Calculated properties

Q: What does ωB97M-V//r²SCAN+rVV10 give for the reaction GeH4(g) + Cl* → H* + GeH3Cl(g) (exchange with a surface group; the two bonds swap partners) at a surface Si atom on Cl-terminated Si(001)-(2×1) (surface cell area 2.36 nm²) (remark: not checked against measurements)?
A: The barrier height referenced to the adsorbed state is 1.66 eV, the transition state energy with respect to the isolated reactants is 1.52 eV, the ΔE‡_rev (adsorbed products) is 1.44 eV and the maximum uphill energy along the full pathway through desorption, from any state to any later one is 1.66 eV.

Q: What does optB88-vdW//r²SCAN+rVV10 give for the reaction [C5H7O2]* + Mo(PhEt)2 → [C5H7O2]Mo(PhEt)* + PhEt (Mo(PhEt)2 = bis(ethylbenzene)molybdenum) at a full inhibitor layer of acetylacetone (enol) (bound by Hacac + NH2* → C5H7O2* + NH3; 3.4 per nm²), less one molecule per cell, on a-Si3N4 surface bearing 4.3 NH2 groups and 4.3 NH groups per nm² (1.16 nm² surface unit cell) (remark: not checked against measurements; crowded by its periodic images; from a constrained structure, not a true saddle; its edge-sharing tetrahedra may be unusually reactive; one patch of a glass that a learned potential made; the slab has a lower form; the top may be a constrained point on the way into the layer)?
A: The surface reaction barrier starting from the adsorbed state is 1.33 eV.

Q: What does r²SCAN+rVV10 give for the etch step (*O)3SiH + HF(g) → (*O)2SiHF + *OH (HF breaking the Si-O back bond) on α-cristobalite SiO2(101) with 4.9 Si-H per nm² (1.63 nm² supercell) (remark: this method missed its lab check on barriers)?
A: The E_act (adsorbed reactants → TS) is 1.15 eV, the barrier height relative to the separated reactants is 0.81 eV and the E_a (reverse) is 0.79 eV.

Task: estimate the HSE06-D3(BJ)//r²SCAN+rVV10 result for the reaction MoO2Br2 → MoO2Br* + Br* on amorphous Al2O3 surface bearing 7.2 OH groups per nm² (1.11 nm² surface unit cell) (remark: r2SCAN+rVV10 missed its lab check on barriers; includes a surface proton's move; one patch of a glass that a learned potential made; other bonds change too; the slab has a lower form).
Answer: surface reaction barrier starting from the adsorbed state 1.32 eV

Q: What does rev-vdW-DF2//r²SCAN+rVV10 give for the etch step CH3Cl(g) → CH3 (on 3 Mo) + Cl (on 3 Mo) (CH3Cl breaking its C-Cl bond) on pristine Mo(110) surface (surface unit cell of 1.12 nm²) (remark: not checked against measurements; its electronic state is in doubt)?
A: The E(TS) − E(adsorbed state) is 0.19 eV, the TS energy relative to separated reactants is -0.52 eV and the E_b,rev is 2.74 eV.

Q: What does HSE06-D3(BJ)//r²SCAN+rVV10 with a ωB97M-V cluster correction give for the etch step (*Ge)(*GeF)(*Si)SiF + HF(g) → (*GeF)(*Si)SiF2 + *GeH (HF breaking the Si-Ge back bond) on dimerized Si0.5Ge0.5(100)-(2×1) with all dimer atoms singly capped by fluorine (initial coordination shell of Si: F at 1.59 Å, Si at 2.35 Å, two Ge at 2.39 and 2.47 Å, rupture of the 2.39 Å bond, supercell area 1.22 nm²) (remark: r2SCAN+rVV10 missed its lab check on barriers; one random arrangement of the alloy)?
A: The E_act (adsorbed reactants → TS) is 1.68 eV, the barrier height relative to the separated reactants is 1.20 eV and the E_a (reverse) is 1.82 eV.

Task: estimate the RPBE//r²SCAN+rVV10 result for the etch step *NH + HBr(g) → Br (on 1 Ti) + *NH-H (HBr splitting its H-Br bond; once the site has reacted with 1 HBr) on bare TiN(100) (1.16 nm² cell) (remark: not checked against measurements).
Answer: E(TS) − E(adsorbed state) 0.58 eV, TS energy relative to separated reactants 0.40 eV and E_b,rev 0.62 eV